First-principles data

Compound & Symmetry & Case & Functional & Maximum S²σ/τ at 300 K [×10¹⁰ W/(m K² s)] & Maximum S²σ/τ at 600 K [×10¹⁰ W/(m K² s)] & Maximum S²σ/τ at 900 K [×10¹⁰ W/(m K² s)] \\
\hline
F2H5InN2 & P21/c, no. 14 & conduction-band electrons & r2SCAN + SOC & 2.8 & 7.7 & 14 \\